Simulation summary

MoPt12Al3 in P4/mmm by r²SCAN => mean Mo spin magnetic moment including the spin polarization it induces 0.68 Bohr magnetons
Mg6CoO8 in Fm-3m by r2SCAN+U => mean Co spin magnetic moment including the spin polarization it induces 1 Bohr magnetons
La2CoPtO6 in R-3 by r2SCAN+U => mean Co spin magnetic moment including the spin polarization it induces 3 Bohr magnetons
KCaVBr6 in C2/c by r2SCAN+U+rVV10 => mean V spin magnetic moment including the spin polarization it induces 2 Bohr magnetons
RbBiMnCl6 in P-31c by r2SCAN+U+rVV10 => mean Mn spin magnetic moment including the spin polarization it induces 5 Bohr magnetons
cubic LaCuO3 by r²SCAN (remark: With all its spins parallel, the crystal lies 52 meV per spin above this order in r2SCAN, which is far less than in the model. So its spins don't follow the model, and none of these values can be relied on) => mean Cu spin magnetic moment including the spin polarization it induces 0.88 Bohr magnetons
FrNiCoF6 in Imma by r2SCAN+U => mean Ni spin magnetic moment including the spin polarization it induces 2 Bohr magnetons, mean Co spin magnetic moment including the spin polarization it induces 4 Bohr magnetons
LaAcCuO4 in I4mm by r²SCAN => mean Cu spin magnetic moment including the spin polarization it induces 0.64 Bohr magnetons
Na3Ag2HP4O14 in P-1 by r²SCAN => mean Ag spin magnetic moment including the spin polarization it induces 1 Bohr magnetons
BaNi3V2O8(OH)2 in R-3m by r2SCAN+U (remark: Some of its fitted couplings may be false, so none of these values can be relied on) => mean Ni spin magnetic moment including the spin polarization it induces 2 Bohr magnetons
NiAlCr4S8 in F-43m by r²SCAN => mean Ni spin magnetic moment including the spin polarization it induces 0.99 Bohr magnetons, mean Cr spin magnetic moment including the spin polarization it induces 2.94 Bohr magnetons
Li2RuTeO6 in Pnn2 by r²SCAN => mean Ru spin magnetic moment including the spin polarization it induces 1.99 Bohr magnetons
PtRu2O6 in P-3m1 by r²SCAN => mean Ru spin magnetic moment including the spin polarization it induces 0.71 Bohr magnetons
Cs3Na2ZnF9 in P-3m1 by r²SCAN => mean Zn spin magnetic moment including the spin polarization it induces 1.27 Bohr magnetons
FeNbO4 in Pnc2 by r²SCAN => mean Fe spin magnetic moment including the spin polarization it induces 4.87 Bohr magnetons
ZnInCrSe4 in Imma by r²SCAN => mean Cr spin magnetic moment including the spin polarization it induces 3 Bohr magnetons
Ba2AlMoO6 in I4/mmm by r2SCAN+U => mean Mo spin magnetic moment including the spin polarization it induces 1 Bohr magnetons
YMnCuSi2 in I-4m2 by r²SCAN => mean Mn spin magnetic moment including the spin polarization it induces 3.53 Bohr magnetons
YNi4Cd in F-43m by r²SCAN => mean Ni spin magnetic moment including the spin polarization it induces 0.16 Bohr magnetons
K2NiF4-type La2NiO4 by r²SCAN => mean Ni spin magnetic moment including the spin polarization it induces 1.81 Bohr magnetons
CoMnAsO6 in C2/c by r2SCAN+U => mean Co spin magnetic moment including the spin polarization it induces 4 Bohr magnetons, mean Mn spin magnetic moment including the spin polarization it induces 3 Bohr magnetons
Rb2SrOs2O7 in I4/mmm by r²SCAN => mean Os spin magnetic moment including the spin polarization it induces 2.42 Bohr magnetons
Ni6IrPt in P4/mmm by r²SCAN => mean Ir spin magnetic moment including the spin polarization it induces 0.80 Bohr magnetons, mean Pt spin magnetic moment including the spin polarization it induces 0.27 Bohr magnetons
Mg3Ni3PdO8 in R-3m by r2SCAN+U => mean Ni spin magnetic moment including the spin polarization it induces 2 Bohr magnetons